First-principles data

formula & symmetry & theory & ρ [g/cm^3] & mean nearest-neighbour (NN) spacing [Å] & unit cell dimension a [Å] & lattice parameter c [Å] & Pt-site bond length averaged over the 12 nearest neighbours [Å] & expt. \\
\hline
D024 Pt$_3$Hf & P6$_3$/mmc, #194 & DFT-r2SCAN & 19.71 & 2.812 & 5.667 & 9.257 & 2.832 & a = 5.636, c = 9.208 Å (DO24) \\